Calculated properties

monoclinic HfO₂, Si_Hf-Fᵢ, charge -1, C1 symmetry; r2SCAN; Si–F bond length at the defect: 1.530 Å; net μ_spin: 0 Bohr magnetons